monolayer GeS in the SnS structure, at +2% biaxial strain, in a form with the cell's two metals shifted opposite ways, on the polar form's lattice; DFT-r2SCAN (remark: not checked against measurements); E − E_polar 237.53 meV per 4-atom cell